[PBEsol] Ga3InAs4 [P3m1]: volume = 24.1 Å³ per atom